At the r²SCAN+rVV10 level, L21 TiCu2Al shows a reflectivity R(λ = 589 nm) of 42.06 %, a real part of the complex refractive index at 589 nm of 2.593, an absorption index k at 589 nm of 2.234, a real part of the complex refractive index at 193 nm of 1.413 and an absorption index k at 193 nm of 2.743.
At the r2SCAN meta-GGA level, Ge4SeTeS2 [Pm, No. 6] (remark: doubtful) shows a reflectivity R(λ = 589 nm) of 62.90 %, a real part of the complex refractive index at 589 nm of 4.109 and an absorption index k at 589 nm of 4.266.
According to r2SCAN meta-GGA, Sc2Zn2Sn [C2/m, No. 12] has a reflectivity R(λ = 589 nm) of 50.96 %, a real part of the complex refractive index at 589 nm of 3.106, an absorption index k at 589 nm of 2.911, a real part of the complex refractive index at 193 nm of 1.022 and an absorption index k at 193 nm of 2.407.
According to r2SCAN meta-GGA, Cu2ZnSnSe4 [Fmm2, No. 42] has a reflectivity R(λ = 589 nm) of 24.95 %, a real part of the complex refractive index at 589 nm of 2.808, an absorption index k at 589 nm of 0.681, a real part of the complex refractive index at 193 nm of 2.307 and an absorption index k at 193 nm of 1.999.
At the HSE06 hybrid DFT level, Se4TeO [C2] shows a reflectivity R(λ = 589 nm) of 42.12 %, an absorption index k at 589 nm of 0.601, a real part of the complex refractive index at 193 nm of 1.271 and an absorption index k at 193 nm of 1.410.
At the r2SCAN meta-GGA level, Co5Cu [Pm, No. 6] shows a reflectivity R(λ = 589 nm) of 67.54 %, a real part of the complex refractive index at 589 nm of 3.135, an absorption index k at 589 nm of 4.641, a real part of the complex refractive index at 193 nm of 1.230 and an absorption index k at 193 nm of 1.603.
According to N12, Ag12SnGeS2O16 [I-4m2, No. 119] has a reflectivity R(λ = 589 nm) of 19.95 %, a real part of the complex refractive index at 589 nm of 2.525, an absorption index k at 589 nm of 0.438, a real part of the complex refractive index at 193 nm of 1.833 and an absorption index k at 193 nm of 0.727.
At the DFT (PBEsol) level, Sc2Zn2Si [C2/m, No. 12] shows a reflectivity R(λ = 589 nm) of 49.13 %, a real part of the complex refractive index at 589 nm of 3.206, an absorption index k at 589 nm of 2.742, a real part of the complex refractive index at 193 nm of 1.182 and an absorption index k at 193 nm of 2.188.
According to r2SCAN meta-GGA, Na2Cd2PBi [Cm] has a reflectivity R(λ = 589 nm) of 36.16 %, a real part of the complex refractive index at 589 nm of 3.424, an absorption index k at 589 nm of 1.372, a real part of the complex refractive index at 193 nm of 0.839 and an absorption index k at 193 nm of 2.025.
According to revTPSS, TaTiPtAl3 [P63mc, No. 186] has a reflectivity R(λ = 589 nm) of 53.91 %, a real part of the complex refractive index at 589 nm of 3.462, an absorption index k at 589 nm of 3.183, a real part of the complex refractive index at 193 nm of 1.698 and an absorption index k at 193 nm of 2.607.
According to DFT (PBEsol), Pd2Ni3GeSi3 [Amm2, No. 38] has a reflectivity R(λ = 589 nm) of 59.41 %, a real part of the complex refractive index at 589 nm of 2.810, an absorption index k at 589 nm of 3.630, a real part of the complex refractive index at 193 nm of 1.654 and an absorption index k at 193 nm of 2.292.
At the r2SCAN meta-GGA level, LaCo4Si [Cmmm, No. 65] (remark: doubtful) shows a reflectivity R(λ = 589 nm) of 60.65 %, a real part of the complex refractive index at 589 nm of 2.654, an absorption index k at 589 nm of 3.691, a real part of the complex refractive index at 193 nm of 1.530 and an absorption index k at 193 nm of 1.903.
According to v2-sregTM, Ru3Pt5Al8 [Pm-3m, No. 221] (remark: doubtful) has a reflectivity R(λ = 589 nm) of 46.17 %, a real part of the complex refractive index at 589 nm of 2.650 and an absorption index k at 589 nm of 2.524.
At the rSCAN level, Sc2Pd2Pt2Zn3 [Cm, No. 8] shows a reflectivity R(λ = 589 nm) of 57.24 %, a real part of the complex refractive index at 589 nm of 2.389, an absorption index k at 589 nm of 3.296, a real part of the complex refractive index at 193 nm of 1.514 and an absorption index k at 193 nm of 2.117.
At the r2SCAN meta-GGA level, body-centered cubic Ag shows a reflectivity R(λ = 589 nm) of 95.87 % and a real part of the complex refractive index at 589 nm of 0.109. Experimentally, Ag (Fm-3m) has a refractive index of 0.07 (at 650 nm, bulk metal).
According to DFT (PBEsol), Sn3Si2C [Cm, No. 8] has a reflectivity R(λ = 589 nm) of 67.63 %, a real part of the complex refractive index at 589 nm of 3.104, an absorption index k at 589 nm of 4.638, a real part of the complex refractive index at 193 nm of 0.897 and an absorption index k at 193 nm of 2.194.
According to DFT (PBEsol), Cu2ZnGa2Se4S [Cm, No. 8] has a reflectivity R(λ = 589 nm) of 32.05 %, a real part of the complex refractive index at 589 nm of 3.290, an absorption index k at 589 nm of 0.981, a real part of the complex refractive index at 193 nm of 1.979 and an absorption index k at 193 nm of 2.245.
According to DFT (PBEsol), ZrPtAl [P-62m, No. 189] (remark: doubtful: the cells may differ in a second way, such as a distortion that only some of them made, so their differences needn't come from the stated change) has a reflectivity R(λ = 589 nm) of 55.34 %, a real part of the complex refractive index at 589 nm of 3.573, an absorption index k at 589 nm of 3.330, a real part of the complex refractive index at 193 nm of 1.504 and an absorption index k at 193 nm of 2.170.
At the r2SCAN meta-GGA level, Rh6CoNiAl8 [I4/mmm, No. 139] shows a reflectivity R(λ = 589 nm) of 45.77 %, an absorption index k at 589 nm of 2.494, a real part of the complex refractive index at 193 nm of 2.449 and an absorption index k at 193 nm of 1.767.
At the DFT (PBEsol) level, Hf2IrSi2 [P4/mbm, No. 127] shows a reflectivity R(λ = 589 nm) of 49.64 %, a real part of the complex refractive index at 589 nm of 4.526, a real part of the complex refractive index at 193 nm of 2.407 and an absorption index k at 193 nm of 2.530.
At the SCAN0 level, MgZnCdS2Se [Cc, No. 9] shows a reflectivity R(λ = 589 nm) of 13.65 %, a real part of the complex refractive index at 589 nm of 2.172, an absorption index k at 589 nm of 0.000, a real part of the complex refractive index at 193 nm of 2.855 and an absorption index k at 193 nm of 1.042.
At the LAK level, IrSn4 [P4/nbm, No. 125] shows a reflectivity R(λ = 589 nm) of 60.86 %, a real part of the complex refractive index at 589 nm of 3.402, an absorption index k at 589 nm of 3.923, a real part of the complex refractive index at 193 nm of 0.842 and an absorption index k at 193 nm of 2.399.
According to B1WC, ZnCd3Se4 [Amm2] (remark: doubtful: the k-mesh, or the interpolation on it, may be too coarse) has a reflectivity R(λ = 589 nm) of 20.79 %, a real part of the complex refractive index at 589 nm of 2.622 and an absorption index k at 589 nm of 0.349.
According to DFT (PBEsol), Ta2PtAl3 [P63/mmc, No. 194] has a reflectivity R(λ = 589 nm) of 49.20 %, a real part of the complex refractive index at 589 nm of 3.568, an absorption index k at 589 nm of 2.688, a real part of the complex refractive index at 193 nm of 2.084 and an absorption index k at 193 nm of 2.511.
At the DFT (PBEsol) level, Hf substituting for Ga in wurtzite GaN [P63mc] (1 in 18) shows a reflectivity R(λ = 589 nm) of 14.07 %, a real part of the complex refractive index at 589 nm of 2.199, an absorption index k at 589 nm of 0.041 and a real part of the complex refractive index at 193 nm of 2.622.
At the DFT (PBEsol) level, Co2IrNi3GeSi5 [Pmm2, No. 25] shows a reflectivity R(λ = 589 nm) of 50.10 %, a real part of the complex refractive index at 589 nm of 3.619, an absorption index k at 589 nm of 2.770, a real part of the complex refractive index at 193 nm of 2.037 and an absorption index k at 193 nm of 2.777.
According to DFT (PBEsol), Mg2Sc4SnSi3 [Amm2, No. 38] has a reflectivity R(λ = 589 nm) of 52.06 %, a real part of the complex refractive index at 589 nm of 2.933, an absorption index k at 589 nm of 3.001, a real part of the complex refractive index at 193 nm of 1.258 and an absorption index k at 193 nm of 2.392.
At the r2SCAN meta-GGA level, Zr at the Hf position in HfTaAl4 [F-43m, No. 216] (on 1 of 4 sublattice sites) shows a reflectivity R(λ = 589 nm) of 53.71 %, a real part of the complex refractive index at 589 nm of 3.965, an absorption index k at 589 nm of 3.100, a real part of the complex refractive index at 193 nm of 1.391 and an absorption index k at 193 nm of 2.597.
According to DFT (PBEsol), SrCaIr4In4 [Cmmm, No. 65] has a reflectivity R(λ = 589 nm) of 55.72 %, a real part of the complex refractive index at 589 nm of 2.635, an absorption index k at 589 nm of 3.254, a real part of the complex refractive index at 193 nm of 1.385 and an absorption index k at 193 nm of 1.715.
According to DFT (PBEsol), Cu4Ge2Te5Se [P1] has a reflectivity R(λ = 589 nm) of 38.57 %, a real part of the complex refractive index at 589 nm of 3.385, an absorption index k at 589 nm of 1.677, a real part of the complex refractive index at 193 nm of 1.605 and an absorption index k at 193 nm of 2.348.
At the DFT (PBEsol) level, B at the Si position in chalcopyrite ZnSiAs2 (on 1 of 8 sublattice sites) shows a reflectivity R(λ = 589 nm) of 41.14 %, a real part of the complex refractive index at 589 nm of 4.509, an absorption index k at 589 nm of 0.540, a real part of the complex refractive index at 193 nm of 1.271 and an absorption index k at 193 nm of 2.575.
At the DFT (PBEsol) level, C15 ZrMo2 [Fd-3m, No. 227] shows a reflectivity R(λ = 589 nm) of 66.15 %, a real part of the complex refractive index at 589 nm of 4.355, an absorption index k at 589 nm of 4.773, a real part of the complex refractive index at 193 nm of 1.015 and an absorption index k at 193 nm of 2.884.